Simulation summary

Calculations on Ti4Sn2C [I4/mmm, no. 139] with r2SCAN yield a per-atom electron population of the occupied C(2p) states of 3.4 and an occupied C 2p band center relative to the Fermi level of -3.93 eV.

Calculations on C12H19NO2 [Cc, no. 9] with r2SCAN+rVV10 yield a per-atom electron population of the occupied C(2p) states of 2.9, a band center ε_2p − E_VBM of occupied C states of -4.48 eV, a per-atom electron population of the occupied H(1s) states of 0.7, a band center ε_1s − E_VBM of occupied H states of -4.78 eV, a per-atom electron population of the occupied O(2p) states of 4.8 and a band center ε_2p − E_VBM of occupied O states of -2.97 eV.

Calculations on LiAm(CN2)2 [P21/m] with r2SCAN yield a per-atom electron population of the occupied N(2p) states of 3.9 and a band center ε_2p − E_VBM of occupied N states of -4.16 eV.

Calculations on PbCuHgO4 [Imma] with r2SCAN+U yield a per-atom electron population of the occupied Pb(6s) states of 1.0, an occupied Pb 6s band center relative to the Fermi level of -7.30 eV, a per-atom electron population of the occupied Pb(6p) states of 0.9, an occupied Pb 6p band center relative to the Fermi level of -3.73 eV, a per-atom electron population of the occupied Cu(3d) states of 9.2 and an occupied Cu 3d band center relative to the Fermi level of -3.25 eV.

With r2SCAN, we obtain for LaCo2SbN [Cmcm, no. 63] a per-atom electron population of the occupied La(5d) states of 2.0, an occupied La 5d band center relative to the Fermi level of -3.02 eV, a per-atom electron population of the occupied La(4f) states of 0.2, an occupied La 4f band center relative to the Fermi level of -1.95 eV, a per-atom electron population of the occupied Co(3d) states of 7.8 and an occupied Co 3d band center relative to the Fermi level of -2.05 eV.

Calculations on La2NF2 [P-3m1, no. 164] with r2SCAN+rVV10 yield a per-atom electron population of the occupied La(5d) states of 1.4, an occupied La 5d band center relative to the Fermi level of -3.42 eV, a per-atom electron population of the occupied La(4f) states of 0.2, an occupied La 4f band center relative to the Fermi level of -3.58 eV, a per-atom electron population of the occupied N(2p) states of 4.0 and an occupied N 2p band center relative to the Fermi level of -3.26 eV.

Calculations on SrYZn2 [P4/mmm, no. 123] with r2SCAN yield a per-atom electron population of the occupied Y(4d) states of 2.7, an occupied Y 4d band center relative to the Fermi level of -1.65 eV, a per-atom electron population of the occupied Zn(3d) states of 10 and an occupied Zn 3d band center relative to the Fermi level of -7.20 eV.

With r2SCAN+rVV10, we obtain for RbPbLaCl6 [P-31c, no. 163] a per-atom electron population of the occupied Rb(4p) states of 6.0, a band center ε_4p − E_VBM of occupied Rb states of -8.59 eV, a per-atom electron population of the occupied Pb(6s) states of 2.0, a band center ε_6s − E_VBM of occupied Pb states of -5.40 eV, a per-atom electron population of the occupied Pb(6p) states of 1.2 and a per-atom electron population of the occupied La(5d) states of 1.5.

Calculations on BaTiNiP2 [I-4m2, no. 119] with r2SCAN yield a per-atom electron population of the occupied P(3p) states of 4.2 and a band center ε_3p − E_VBM of occupied P states of -3.48 eV.

Calculations on Rb3Tm2BiS6 [C2/m, no. 12] with r2SCAN+rVV10 yield a per-atom electron population of the occupied S(3p) states of 4.9 and a band center ε_3p − E_VBM of occupied S states of -1.63 eV.

Calculations on La3Co13B2 [P6/mmm, no. 191] with r2SCAN yield a per-atom electron population of the occupied B(2p) states of 2.7 and an occupied B 2p band center relative to the Fermi level of -3.91 eV.

With r2SCAN, we obtain for Zr3Ni4Bi4 [I-42m, no. 121] a per-atom electron population of the occupied Zr(4d) states of 3.1, a band center ε_4d − E_VBM of occupied Zr states of -2.17 eV, a per-atom electron population of the occupied Ni(3d) states of 8.9, a band center ε_3d − E_VBM of occupied Ni states of -1.86 eV, a per-atom electron population of the occupied Bi(6s) states of 1.7 and a band center ε_6s − E_VBM of occupied Bi states of -11.21 eV.

Calculations on CaLaSbTe [R3m, no. 160] with r2SCAN+rVV10 yield a per-atom electron population of the occupied La(5d) states of 1.9, a per-atom electron population of the occupied La(4f) states of 0.2, a band center ε_4f − E_VBM of occupied La states of -1.08 eV, a per-atom electron population of the occupied Sb(5s) states of 1.6, a band center ε_5s − E_VBM of occupied Sb states of -8.06 eV and a per-atom electron population of the occupied Sb(5p) states of 4.3.

Calculations on Fe9Ti7O24 [P1, no. 1] with r2SCAN+U yield a per-atom electron population of the occupied Fe(3d) states of 6.0, a band center ε_3d − E_VBM of occupied Fe states of -4.21 eV, a per-atom electron population of the occupied Ti(3d) states of 1.9, a band center ε_3d − E_VBM of occupied Ti states of -4.88 eV, a per-atom electron population of the occupied O(2p) states of 5.0 and a band center ε_2p − E_VBM of occupied O states of -4.33 eV.

With r2SCAN+U, we obtain for Rb2CuCr4O14·2H2O [P-1, no. 2] a per-atom electron population of the occupied O(2p) states of 4.7, a band center ε_2p − E_VBM of occupied O states of -2.24 eV, a per-atom electron population of the occupied H(1s) states of 0.3 and a band center ε_1s − E_VBM of occupied H states of -6.82 eV.

With r2SCAN, we obtain for SrNi2In5 [Immm, no. 71] a per-atom electron population of the occupied Ni(3d) states of 9.0, an occupied Ni 3d band center relative to the Fermi level of -1.68 eV, a per-atom electron population of the occupied In(5s) states of 1.2, an occupied In 5s band center relative to the Fermi level of -5.64 eV, a per-atom electron population of the occupied In(5p) states of 2.3 and an occupied In 5p band center relative to the Fermi level of -3.13 eV.